TiSnSb (Fddd), r2SCAN structure, axes a < b < c
functional: HSE
specific Sharvin conductance, (111) plane: 0.363 ×10¹⁵ S/m²

monoclinic (P21/c) ZrO2 with Gd on 12.5% of the cation sites and compensating vacancies on 3.12% of the O sites, stress-free, one quasi-random Zr28Gd4O62 cell
functional: DFT-LDA
direction-averaged clamped-strain static permittivity: 19.2
lowest principal static κ at fixed strain: 16.5
intermediate principal value of the clamped static dielectric tensor: 19.7
largest principal static relative permittivity ε^S: 21.5

dissociative electron ionisation of an isolated RhOI molecule giving neutral RhI, O⁺ and 2 outgoing electrons
functional: PBE0-D3(BJ)//ωB97X-D3(BJ)
remark: not checked against measurements
thermochemical threshold Eth(0 K): 17.46 eV

bare TiN(100), bis(cyclopentadienyl)ruthenium adsorbed on a full inhibitor layer of butanal (bound by butanal → C4H7O* + ½ H2; 5.6 per nm²), 1.78 nm² cell
functional: r²SCAN+rVV10
shortest H···H distance between the molecule and an inhibitor: 2.15 Å
height of the precursor Ru atom above the topmost heavy atom of the undisturbed layer: 0.9 Å
Bader charge of the adsorbate: 0.01 e

single W atom adsorbed on Rh(100)
functional: r²SCAN+rVV10
remark: the adatom is metastable, as it's lower once it enters or rearranges the surface; the program warned about an electronic state
energy change on exchange with a surface atom: -0.966 eV

Si at the coincidence interface of Ir(111) with Ti-terminated TiN(111), one solute atom per 1.02 nm², matched at 16:13 surface cells, rotated by 13.9°, TiN strained by 0.8% and 0.8%
functional: GGA-PBEsol
remark: the same calculation in r2SCAN missed its lab check; an idealized interface, with no sites tried inside the TiN; the conductor would break within itself first
Rice-Wang strengthening energy per solute atom (positive = strengthening, negative = embrittling), solute remaining on the Ir surface: -0.88 eV

bare W(110) surface, Mo atom (in MoO2; bonded to 2 O, and to 3 W of the surface) of the adsorbed product of the step MoO2Cl* → MoO2* + Cl* (earlier: MoO2Cl2 dissociates at its bond to Cl), coverage 0.88 per nm²
functional: r²SCAN ΔSCF on r²SCAN+rVV10 geometries
remark: not checked against measurements; the product may have lower forms; less sure for a transition metal in a compound
chemical shift of the molybdenum 3d5/2 binding energy relative to Mo with 2 O and 2 Cl neighbours in MoO2Cl2 vapour, with the surface's pre-adsorption work function added: -7.39 eV
initial-state contribution to the Mo 3d5/2 core-level shift relative to Mo bonded to 2 O and 2 Cl in gas-phase MoO2Cl2, after adding the work function of the adsorbate-free surface: -3.32 eV
final-state (screening) part of the Mo 3d5/2 shift (relative to Mo bonded to 2 O and 2 Cl in gaseous MoO2Cl2, after adding the adsorbate-free surface's work function): -4.07 eV

amorphous In-Ga-Zn-O (In:Ga:Zn = 1:3:6), Zn atom (bonded to 5 O; 3.39 Å from the defect) at interstitial H (charge -1; as H on metal; nearest metals Ga at 1.6 Å, Ga at 2.3 Å, Zn at 2.6 Å, Zn at 3.1 Å and Zn at 3.3 Å)
functional: LAK on r²SCAN geometries
remark: such values missed their lab check; a learned potential made the glass; usually not the lowest form at this charge; the sign means little, as η is near 1
⁶⁷Zn quadrupole coupling constant (C_Q): 14.0 MHz

Si–Si bond-breaking reaction of Si(OH)3-SiH3, a cluster model for silicon, with HF plus HCl in water, 3 further explicit waters, etchant at 1 mol/L, its parts already together, associative path
functional: PBE0-D3(BJ)/SMD//B3LYP-D4
remark: this method missed its lab check
activation free energy at 25 °C (largest rise from the reactants or any earlier minimum): 95.7 kJ mol⁻¹
log₁₀(k_TST/s⁻¹) per bond (25 °C, [preassociated etchant] = 1 M): -4.0

diamond cubic Si (Fd-3m), S on Si's site next to interstitial O, charge +1, spin 1/2, about C1 symmetry, nucleus: Si with 3 Si at 2.31 to 2.32 Å, with the most spin
functional: PBEsol on HSE06 geometries
remark: the isotropic part lacks core polarization
A_iso(²⁹Si): -103 MHz
²⁹Si anisotropic hyperfine parameter b (with A∥ = a + 2b): -36.3 MHz

formation of acac_ads and H_ads from Hacac_ads on the Cu(111) slab, Hacac: acetylacetone (enol), acac: acetylacetonate
functional: RPBE//rev-vdW-DF2
ETS relative to the gas-phase reactant: 1.85 eV

product complex for RuO4 + Si(NH2)3 → RuO3 + Si(O)(NH2)3 in the gas phase, doublet; second reactant: a molecular model of a K centre, which is a threefold Si with an unpaired electron; surface modeled: silicon nitride
functional: r²SCAN-D4//ωB97X-D3(BJ)
remark: not checked against measurements
relative enthalpy ΔH at 298 K (isolated reactants taken as zero): -340.5 kJ mol⁻¹

reaction Al(acac)I2* → AlI2* + acac* on Al-terminated θ-CuAl2(001), acac: acetylacetonate
functional: optB88-vdW//rev-vdW-DF2
remark: this method puts whole depositions too far uphill; an adsorbate has partly split; the surface itself rearranges
ΔE_rxn (species adsorbed separately): 0.06 eV

one Co atom on an ideal, vacancy-free hexagonal bilayer SiO2 film (free-standing), where it lands, in a periodic sheet of 84 atoms
functional: r²SCAN+rVV10
E_HOMO − E_vac (atom side): -4.53 eV
energy of the lowest unoccupied state referenced to the atom-side vacuum level: -3.50 eV

a shorted capacitor of wurtzite Al0.75Sc0.25N (0001) between N-ended TaN(111) electrodes, 8 cation planes thick, ordered alloy with zigzag chains of the rarer cation, rock-salt TaN strained to fit the film, abrupt single-domain model
functional: LDA on r²SCAN+rVV10 geometries
remark: the same calculation in r2SCAN+rVV10 missed its lab check; an electrode reconstructed; includes any change in the interface's bonding
n-type SBH difference between polarization states (away from minus toward the electrode): -0.38 eV

aqueous [MoF(OH)5]²⁻, octahedral, triplet
functional: ωB97M-V/SMD//B3LYP-D4 with 12 explicit outer waters
total outer-water charge (IAO): -0.66 e